transition-state theory on rev-vdW-DF2//r2SCAN+rVV10 gives the reaction Co(C5H5)* + H2 → CoH(C5H5)* + H* (with that H on an atom that held the fragment) on amorphous HfO2 with 6.7 OH per nm², carrying the product of O-H* + CoCp2 → O-Co(C5H5)* + CpH (1.19 nm² cell, gas at 10 Pa) (remark: not checked against measurements; one patch of a glass that a learned potential made; the precursor's own reaction is doubtful; the reference surface relaxed to a lower form; with estimated vibrations) a log10[k(250 °C)/s⁻¹] for the adsorbed precursor state reacting of 3.3.